| crystal | symmetry | case | method | computed smallest direct gap [eV] |
|---|---|---|---|---|
| cubic Cs$_2$RbAsF$_6$ | #225 | uniaxially strained by +1.6% along [110], zero transverse strain | DFT (r2SCAN) | 4.957 |